Simulation summary

DFT-r2SCAN gives a sheet of LaFI2 (two layers, turned 180°, I over F) a theoretical lowest direct band-gap energy E_dir of 3.114 eV.

MACE-MPA-0 (machine-learned potential) predicts that tetragonal LaScAl2O6 (space group P4/mmm, no. 123) (superlattice with a 2 + 2 repeat) has an E_f of -3.22 eV/atom.

PET-OMat-S (machine-learned potential) predicts that CeGdNiZn3 (space group Pmm2) (1 + 1 superlattice) has a Voigt–Reuss–Hill shear modulus of 25.08 GPa, an aggregate Young's modulus Y (VRH) of 66.05 GPa, a frequency of the highest optical mode at Γ in the computed cell of 205.5 cm^-1, a Poisson's ratio (Hill) of 0.317, a longitudinal sound speed in the polycrystalline material of 3.503 km s⁻¹ and an aggregate shear-wave velocity V_S of 1.814 km s⁻¹.

PET-OMat-S (machine-learned potential) gives GdRh3C (space group Pm-3m) an E_f of -0.49 eV/atom.

DFT-PBEsol predicts that CrTi2HfN4 (space group Cm) has a magnetization M of 0.10 Bohr magnetons per atom.

DFT-r2SCAN predicts that ZnHfO3 (space group R3c) has an average electron effective mass of 0.41 m0.

MS-PBEl predicts that tetragonal Nb2MoRu4Ag (space group P4/mmm, no. 123) has a mean atomic volume of 15.2 A^3/atom.

DFT (LDA) gives rhombohedral GaBiAl2O6 (space group R3, no. 146) (superlattice with a 1 + 1 repeat) an average electron effective mass of 0.58 m0.